Compound & Space group & Case & Functional & Remark & Result \\
\hline
TaTi2Ge & #123 & - & MS0 & - & mean density of states in a window of roughly ±0.4 eV centred on E_F 0.799 states/eV per atom \\
B6C & R-3m & Ga substituting for C, 1 in 8 & PBEsol & - & mean density of states in a window of roughly ±0.4 eV centred on E_F 0.080 states/eV per atom \\
Ru3Zr2Hf & #123 & Y substituting for Hf (Y_Hf), 1 in 4 & r2SCAN & - & mean density of states in a window of roughly ±0.4 eV centred on E_F 0.254 states/eV per atom \\
SnInAg5 & #123 & neutral Sn-site vacancy (V_Sn), 28-atom cell & HSE06 & doubtful & mean density of states in a window of roughly ±0.4 eV centred on E_F 0.317 states/eV per atom \\
MnCsAs & #129 & - & LDA & doubtful: the cell's symmetry or starting geometry may have kept it from a lower structure & mean density of states in a window of roughly ±0.4 eV centred on E_F 0.549 states/eV per atom \\
Co2B & I4/mcm & Sb substituting for Co, 1 in 16 & PBEsol & - & mean density of states in a window of roughly ±0.4 eV centred on E_F 0.957 states/eV per atom; spin polarization P close to the Fermi level -41.79 %; maximum atom-resolved spin moment 1.244 μ_B \\
Co2TaP2 & #164 & Te substituting for P (Te_P), 1 in 12 & r2SCAN & - & mean density of states in a window of roughly ±0.4 eV centred on E_F 0.578 states/eV per atom \\
Al5Fe3 & #123 & - & r2SCAN & - & mean density of states in a window of roughly ±0.4 eV centred on E_F 0.641 states/eV per atom \\
Sn5GaPt4Y4 & #1 & - & PBEsol & - & mean density of states in a window of roughly ±0.4 eV centred on E_F 0.474 states/eV per atom; enthalpy of mixing ΔH_mix from the C2/m end members Y2Pt2Ga3 and Y2Pt2Sn3 -1.032 meV per atom \\
Ga3Co2 & #164 & neutral Ga-on-Co antisite defect (Ga_Co), 30-atom cell & HSE06 & - & mean density of states in a window of roughly ±0.4 eV centred on E_F 0.466 states/eV per atom \\
Ti4Co7Ge6 & Im-3m & As substituting for Co (6-fold site), 1 in 14 & MVS & - & mean density of states in a window of roughly ±0.4 eV centred on E_F 0.755 states/eV per atom; spin polarization P close to the Fermi level -12.83 %; maximum atom-resolved spin moment 1.176 μ_B \\
RhY6Te2 & #157 & neutral Rh self-interstitial (Rh_i), 27-atom cell & HSE06 & - & mean density of states in a window of roughly ±0.4 eV centred on E_F 0.715 states/eV per atom \\